DFT results

HSE gives a neutral Nb vacancy in Nb2CSe2 in P-3m1 (35-atom cell, from the pure elements) (remark: doubtful: it includes the strain energy of another functional's geometry) a formation energy of 6.1 eV.
r2SCAN+D3(BJ)-ATM predicts that a neutral H interstitial in CsH₄AlO₂F₄ in C2/c, no. 15 (24-atom supercell) has a net spin moment of the cell of 1 μB and a largest spin moment on one atom of 0.729 μB.
r²SCAN gives a neutral Pt vacancy (next to 4 Ni, 7 Pt and 1 Si) in Pt5Ni2Si in Pbam (32-atom cell) a density of states within about 0.4 eV of the Fermi level of 0.680 states/eV per atom, a spin polarisation near the Fermi level of -42.90 %, a net spin moment of the cell of 10.95 μB and a largest spin moment on one atom of 1.120 μB.
GGA-PBEsol predicts that Mg4Rh2PtAu in R-3m has an elastic constant C33 of 235.1 GPa, an elastic constant C44 of 55.10 GPa, a Poisson's ratio (Hill average) of 0.284, a longitudinal speed of sound in a polycrystal of 4.678 km/s, a transverse speed of sound in a polycrystal of 2.571 km/s and an elastic Debye temperature of 344.5 K.
TM predicts that Co8ZnCdSi6 in R3 (remark: doubtful: it includes the strain energy of another functional's geometry) has a formation energy of -0.4 eV per atom.
mBEEF gives P substituting for O in RaPdO2 in Cmcm (1 in 16) a net spin moment of the cell of 1.001 μB and a largest spin moment on one atom of 0.306 μB.
TASK gives a sheet of HfSeTe an electron affinity of 4.4 eV.
r²SCAN gives a (100) film of KNa2VO4 (about 14 Å thick (on the ordered crystal's own axes), with S for the outermost O) a theoretical smallest direct gap of 2.362 eV.
r²SCAN gives Zn6SSe2Te3 in P3m1 a formation energy of -0.7 eV per atom.
HSE predicts that MgCo₆P₄ in P6̄m2, no. 187 has a density of states within about 0.4 eV of the Fermi level of 0.382 states/eV per atom.
HISS predicts that A15 V₃Au has a density of states within about 0.4 eV of the Fermi level of 0.459 states/eV per atom.
MACE-MPA-0 (machine-learned potential) predicts that Y₈Cu₅AuZn₂ in I4/mmm, no. 139 has a volume of 22 Å³ per atom.
r2SCAN-L predicts that Nb substituting for Ta in Ta₂W₃C₅ in P6̄m2, no. 187 (doped with 12.5% niobium) has a density of states within about 0.4 eV of the Fermi level of 0.435 states/eV per atom.
r²SCAN gives FeZn₂Ga₆ in P6̄2m, no. 189 a density of states within about 0.4 eV of the Fermi level of 0.519 states/eV per atom.
PET-MAD-S 1.6 (machine-learned potential) predicts that the ordered InP₀.₇₅As₀.₂₅(112̄0) surface in P3m1, no. 156 (6.3 Å thick film) has a surface energy of 0.7 J/m².
MS1 gives P substituting for N (site 3 of 3) in Ca2LaTaN4 in Pmn21 (1 in 16) a theoretical widest gap near the Fermi level of 2.450 eV and a theoretical gap between filled and empty levels of 2.450 eV.
LDA gives Li₂H₆PtO₆ in P3̄, no. 147 (remark: doubtful: it includes the strain energy of another functional's geometry) a formation energy of -1.4 eV per atom.
GGA-PBEsol predicts that a neutral Ni monovacancy (site 3 of 3) in PdNi₃Se₆ in R3, no. 146 (30-atom supercell) has a density of states within about 0.4 eV of the Fermi level of 0.579 states/eV per atom.
MACE-MPA-0 (machine-learned potential) predicts that the HfZrMo(100) surface in I4mm, no. 107 (6.7 Å thick film) (remark: doubtful: the cells may differ in a second way, such as a distortion that only some of them made, so their differences needn't come from the stated change) has a surface energy of 2.0 J/m².
r2SCAN+rVV10 gives the BaNiGa₃(100) surface in I4mm, no. 107 (4.4 Å thick film) (remark: doubtful: it includes the strain energy of another functional's geometry) a surface energy of 1.0 J/m².
r²SCAN gives a neutral C monovacancy (5-fold site) in DyAl₃C₃ in P6₃/mmc, no. 194 (42-atom simulation cell, with respect to the elemental phases) (remark: doubtful: it includes the strain energy of another functional's geometry) a formation energy of 1.8 eV.
HSE gives Sn₅CdTe₃Se₃ in P1, no. 1 (remark: doubtful: it includes the strain energy of another functional's geometry) an energy of mixing from Sn5CdSe6 and Sn5CdTe6 in the C2/m structure of 3.798 meV/atom.
As measured, undoped Mg2SiO4 (forsterite, Pnma) has a band gap of 8.7 eV (300 K, normal-incidence specular reflectance). HSE gives H substituting for O (site 1 of 2) in Mg₂SiO₄ in P3̄m1, no. 164 (site fraction 1/24) a theoretical widest gap near the Fermi level of 3.778 eV, a theoretical gap between filled and empty levels of 2.302 eV, a net spin moment of the cell of 1 μB and a largest spin moment on one atom of 0.292 μB.
optB86b-vdW gives a neutral Mo-on-Ir antisite in Mo6IrCu in Pm-3 (32-atom cell, from the pure elements) (remark: doubtful: it includes the strain energy of another functional's geometry) a formation energy of 0.9 eV.